Calculated properties

Crystal, Symmetry, System, Method, Formation energy [eV/atom], measured
arsenolite (As4O6), Fd-3m, -, HSE06+D3, -1.19, "formation enthalpy = -657.06 kJ/mol for As2O3 (arsenolite, 298 K, electrochemical potential and calorimetry)"
Pb7Ti3O20, "Cmmm, #65", -, r2SCAN+U+rVV10, -1.70, -
Mo3Cr, "P4/nmm, #129", -, r2SCAN, 0.09, -
Na4WSe4S, "P21/c, #14", -, r2SCAN+rVV10, -0.94, -
ZrMo3B2C2, "Amm2, #38", -, r2SCAN, -0.49, -
Rh2Se3, "R-3c, #167", spin-restricted, r2SCAN+rVV10, -0.51, -
Mg5P2Te2, "Pbam, #55", -, r2SCAN+rVV10, -0.81, -
V3O4, "I41/amd, #141", -, HSE06, -2.69, -
MnZr3N5, "P21/c, #14", -, r2SCAN+rVV10, -1.57, -
NbVCo, "P4122, #91", -, PBEsol, -0.19, -
CuFeO2, Pc, -, r2SCAN+U, -1.13, "CuFeO2 (R-3m): formation enthalpy = -127.3 kcal/mol (single crystal, 298 K)"
PdH, Fm-3m, -, r2SCAN, -0.06, -
TiSn2SiS6, P-1, no spin, r2SCAN+rVV10, -0.86, -
La2Mg2Te5, "R-3m, #166", -, r2SCAN+rVV10, -1.39, -
AuTl2, "P4/nmm, #129", spin-restricted, r2SCAN, 0.01, -
RhPd2, "P-3m1, #164", -, r2SCAN, 0.01, -
BeRh2SiS6, "P21/c, #14", spin-restricted, r2SCAN+rVV10, -0.70, -
CaZrP2, "R-3m, #166", -, r2SCAN, -1.48, -
SiTeSe, R-3m, -, r2SCAN+rVV10, -0.12, -
titanium dioxide, "P42/n, #86", -, r2SCAN, -3.18, "TiO2 (phase not stated): formation enthalpy = -944.7 kJ/mol, or -3.264 eV/atom (298 K)"
NaSrCd2GeBi, "P-3m1, #164", -, r2SCAN+rVV10, -0.46, -
SnSb2O7, "Pnna, #52", -, r2SCAN+rVV10, -1.58, -
SrNi5Si3, "Cmcm, #63", -, r2SCAN, -0.59, -
ordered FeGa1.5Al2.5, "R-3m, #166", -, r2SCAN, -0.05, -
SrCr2ReO6, R-3, -, r2SCAN+U, -2.33, -
MgPdCu, "P3m1, #156", -, r2SCAN, -0.37, -
iron oxyhydroxide, "Cm, #8", -, r2SCAN+U+rVV10, -1.37, "FeO(OH) (goethite (α), Pnma): formation enthalpy = -561.5 kJ/mol, or -1.455 eV/atom"
LaHfFe2, "P2/m, #10", -, r2SCAN, 0.02, -
ZnAu3GaSe4, "P1, #1", -, r2SCAN+rVV10, -0.27, -
YGa3Ge, "P21/m, #11", -, r2SCAN, -0.45, -
BaAl2Ge, P21/m, -, r2SCAN, -0.41, -
Sr2HI2, P-4m2, -, rev-vdW-DF2, -1.22, -